First-principles data

Calculations on a neutral Ni vacancy (site 2 of 3) in PdNi3Se6 [R3] (30-atom cell) with hybrid DFT (HSE06) yield a N(E) within ~0.4 eV of E_F of 0.428 states/eV per atom.
Calculations on a (100) slab of IrPZr [#62] (thickness t = 6.5 Å) with GAM yield a N(E) within ~0.2 eV of E_F of 0.510 states/eV per atom.
Calculations on the (110) surface of VRh [P4/mmm] (21.0 Å film) with DFT (PBEsol) yield a surface energy per unit area of 2.89 J m-2.
With HLE16, we obtain for a (11-20) slab of Cl6CsMgTl [#149] (thickness t = 13.3 Å) an ionization potential (IP) of 8.55 eV.
Calculations on a P-on-Se substitution (site 3 of 6) in Ge8SSe6Te [#1] (site fraction 1/12) with DFT (r2SCAN) yield a calculated electronic gap between occupied and empty levels of 0.000 eV.
With HSE06+D3(BJ), we obtain for GeTaTe4 [#36] (remark: doubtful: it includes the strain energy of another functional's geometry) a ΔH_f of -0.22 eV/atom.
Calculations on a film with its surfaces parallel to the (100) planes of BaCoMnP2 (roughly 8 Å in thickness, outermost Mn sites occupied by Ni) with PBEsol+DMFT yield a largest long-lived d-shell local moment in the paramagnetic state of 0.965 μ_B, a max. instantaneous d moment of 2.147 μ_B and a quasiparticle mass enhancement 1/Z of 1.616.
With hybrid DFT (HSE06), we obtain for AgBrCl3Cs2Li [#25] a density ρ of 3.643 g/cc, an average nearest-neighbor distance ⟨d_NN⟩ of 2.758 angstrom, a unit-cell parameter a of 5.014 angstrom, a b lattice parameter of 5.200 angstrom, a length of lattice vector c of 9.911 angstrom and a ⟨d_NN⟩ for Br of 2.684 angstrom.
With BLYP, we obtain for As substituting for Sb in CsK2Sb [Fm-3m] (1 in 8) a calculated widest DOS gap near the Fermi level E_F of 0.988 eV and a calculated electronic gap between occupied and empty levels of 0.988 eV. Measurements on undoped CsK2Sb (Fm-3m) find a band gap of 1.0 eV.
With PET-OMat-S (machine-learned potential), we obtain for the (110) surface of TaTcIrAl [F-43m] (8.7 Å film) a surface energy per unit area of 2.56 J m-2.
With MVS, we obtain for Ti4C2SbP [P-6m2] a N(E) within ~0.2 eV of E_F of 0.471 states/eV per atom.
With DFT (r2SCAN), we obtain for a neutral Sn vacancy defect (12-fold site) in Cu5ScSn2 [#123] (32-atom host supercell, chemical potentials taken from the elemental phases) (remark: doubtful: the cell isn't fully relaxed) an energy of formation of 2.31 eV.